Computed values

Compound  Space group  System  experiment  Theory  Remark  Result
La5YO9  P3m1, No. 156  Ba_{La} defect (site 4 of 5), site fraction 1/15  -  DFT-LDA  -  calculated widest band gap in the vicinity of the Fermi level 3.846 eV; calculated ε(lowest unoccupied) − ε(highest occupied) 0.000 eV
(001) SnGe surface  Pmma, No. 51  6.3 Å film with H-terminated surfaces  -  r2SCAN meta-GGA  -  electron affinity 4.28 eV
(010) Pb3Se2Te surface  P21/m, No. 11  4.4-Å-thick slab  -  DFT (PBE)  -  electron affinity 3.19 eV
Ba2TiSnO6  Fm-3m  -  -  DFT-LDA  -  cell length a 8.049 Å; crystal density 6.843 g/cm³; average nearest-neighbor distance 2.148 Å; average distance between Ba and its 12 nearest neighbours 2.846 Å
chalcopyrite copper aluminum disulfide  I-42d, No. 122  Si_{Al} defect, site fraction 1/8  -  DFT-LDA  doubtful  net spin magnetisation per cell 0.000 μ_B; largest atomic spin magnetic moment 0.000 μ_B
(001) alpha-PbO2-type germanium dioxide surface  -  7.3-Å-thick slab  -  DFT (PBE)  -  electron affinity 5.27 eV
NbMoSe4  P-6m2, No. 187  neutral V_{Mo} defect, 24 atoms/cell  -  PBE+D3(BJ)  -  electronic density of states near the Fermi level (within about 0.4 eV) 0.702 states/eV per atom
3R-niobium diselenide  -  isolated sheet, thickness of 4 layers  -  DFT-LDA  -  energy of cleavage 0.32 J m⁻²
Sn2GeSeTe2  P3m1  (11-20) surface, 8.7 Å film  -  DFT (PBEsol)  -  valence band maximum below the vacuum level 4.64 eV
InGa3PAs2Sb  Pm, No. 6  -  -  DFT (PBEsol)  -  crystal density 5.233 g/cm³; average nearest-neighbor distance 2.480 Å; cell length a 7.152 Å; b-axis lattice constant 4.105 Å; c-axis length 7.178 Å; angle between the a and c axes of the conventional cell 109.4 deg
Al5Ga3P7Sb  Cm  -  -  DFT (PBE)  -  crystal density 3.237 g/cm³; average nearest-neighbor distance 2.398 Å; cell length a 26.86 Å; b-axis lattice constant 3.947 Å; c-axis length 6.828 Å; angle between the a and c axes of the conventional cell 104.7 deg
(11-20) MoIr surface  P-6m2, No. 187  9.6-Å-thick slab  -  SCAN  -  electronic density of states near the Fermi level (within about 0.2 eV) 0.903 states/eV per atom
(10-10) TaGeC2 surface  P63mc, No. 186  11.3-Å-thick slab  -  DFT (PBE)  doubtful: it includes the strain energy of another functional's geometry  surface formation energy 1.65 J m⁻²
(100) NiCu4 surface  C2/m, No. 12  3.6-Å-thick slab  -  PW91  -  electron work function 4.79 eV
2H-tin disulfide  -  isolated sheet, thickness of 2 layers  -  r2SCAN+D3(BJ)  -  hole effective mass (harmonic mean over directions) 0.453 m_0
pyrite-type platinum dibismuthide  Pa-3, No. 205  -  -  r2SCAN meta-GGA  -  electronic density of states near the Fermi level (within about 0.4 eV) 0.314 states/eV per atom
(100) MgZn4O5 surface  I-4, No. 82  14.4-Å-thick slab  -  MACE-MPA-0 (machine-learned potential)  -  surface formation energy 1.62 J m⁻²
niccolite (nickel arsenide)  -  (11-20) facet, 3.6-Å-thick slab  bulk NiAs (niccolite, P63/mmc): band gap 0 eV (metallic, no gap)  DFT (PBEsol)  -  calculated energy gap 0.00 eV
SnGeSb4Te8  Cm  -  -  PBE+D3  doubtful: it includes the strain energy of another functional's geometry  E_form -0.15 eV per atom
TiTaC  Imma, No. 74  neutral V_{C} defect (next to 2 Ta and 4 Ti), relative to the pure elements, supercell of 24 atoms  -  PET-OMAD-S (machine-learned potential)  -  formation energy E_f 2.81 eV
rock-salt hafnium nitride  Fm-3m, No. 225  neutral V_{Hf} defect, 32 atoms/cell  -  DFT (PBE)  -  electronic density of states near the Fermi level (within about 0.4 eV) 0.275 states/eV per atom
W4SeTe7  Pm, No. 6  neutral V_{Te} defect (site 6 of 7), relative to the pure elements, supercell of 24 atoms  -  rev-vdW-DF2  -  formation energy E_f 2.71 eV
In2GaAlSbAs3  Pmm2, No. 25  -  -  PET-OMat-S (machine-learned potential)  -  shear modulus (VRH average) 28.36 GPa; modulus of elasticity (Hill average) 71.75 GPa; highest Gamma-point phonon wavenumber of the calculated cell 315.9 1/cm; In2GaAlSb4–In2GaAlAs4 mixing energy (Pmm2 endmembers as reference) 5.814 meV/atom; Poisson's ratio from the Hill-averaged bulk and shear moduli 0.265; empirically estimated Vickers hardness 4.282 GPa
WMoSe4  P-6m2, No. 187  N_{Se} defect (next to 3 W), site fraction 1/16  -  HSE06 hybrid DFT  doubtful  net spin magnetisation per cell 0.500 μ_B; largest atomic spin magnetic moment 0.130 μ_B
(0001) β-tin nitride surface  -  3.5-Å-thick slab  bulk Sn3N4 (γ, spinel, Fd-3m): band gap 1.55 eV  PBE+D3  -  calculated energy gap 1.14 eV
Si4SnGe3  Pm-3m, No. 221  -  -  DFT (PBE)  -  calculated energy gap 0.00 eV
(11-20) ZrTiN2 surface  R-3m, No. 166  4.7-Å-thick slab  -  r2SCAN meta-GGA  -  surface formation energy 2.91 J m⁻²
SrPbNb2O6  Fm-3m  -  -  DFT (PBEsol)  -  vt (polycrystal) 2.841 km/s; elastic-constant Debye temperature TD 404.3 K
WMoTe4  Pmma, No. 51  -  -  DFT-LDA  -  lowest zone-centre optic mode frequency (negative when imaginary) 28.83 1/cm
indium monoselenide  R3m, No. 160  isolated sheet, thickness of 3 layers  -  DFT-LDA  -  energy of cleavage 0.17 J m⁻²
Ti3CrCN3  Cm  (010) surface, 7.5 Å film  -  DFT (PBEsol)  -  electronic density of states near the Fermi level (within about 0.2 eV) 0.451 states/eV per atom; spin polarization near EF -5.06 %; largest atomic spin magnetic moment 1.452 μ_B
TaVCN  Cm, No. 8  -  -  r2SCAN meta-GGA  -  calculated energy gap 0.00 eV